First-principles data

## ordered Sc0.5Ga0.25Al0.25N (I-4, No. 82), neutral native N interstitial, 32-atom supercell
HISS results
remark: doubtful
calculated widest gap near the Fermi level: 2.297 eV

## MgCu2F8 (I422, No. 97), Zn-for-Cu substitution, site fraction 1/8
HSE06 results
lattice constant a: 5.231 Å
lattice constant c: 9.568 Å
mean distance from the doped site to its 4 nearest neighbours: 1.825 Å
change in volume per atom: 0.579 %